Calculated properties

Rb2MgGeBr6 [P21]; Pollmann-Büttner model on r2SCAN+rVV10, with the ions' screening; direct exciton binding energy including phonon screening: 0.1854 eV; phonon-screened direct exciton radius: 4.9 Å
orthorhombic YSCl [Pmmn, #59]; Pollmann-Büttner model on r2SCAN+rVV10, with the ions' screening; direct exciton binding energy including phonon screening: 0.1476 eV; phonon-screened direct exciton radius: 6.7 Å
orthorhombic Na2GeSe3 [Cmc21, #36]; Pollmann-Büttner model on r2SCAN+rVV10, with the ions' screening; direct exciton binding energy including phonon screening: 0.1092 eV; phonon-screened direct exciton radius: 10.3 Å
LiInS2 [Cmmm]; Pollmann-Büttner model on r2SCAN, with the ions' screening; direct exciton binding energy including phonon screening: 0.0858 eV; phonon-screened direct exciton radius: 12.5 Å
10H-PbI2 [P3m1]; Pollmann-Büttner model on r2SCAN+rVV10, with the ions' screening; direct exciton binding energy including phonon screening: 0.0689 eV; phonon-screened direct exciton radius: 10.7 Å
rock-salt strontium oxide; Pollmann-Büttner model on r2SCAN+rVV10, with the ions' screening; direct exciton binding energy including phonon screening: 0.1435 eV; phonon-screened direct exciton radius: 5.2 Å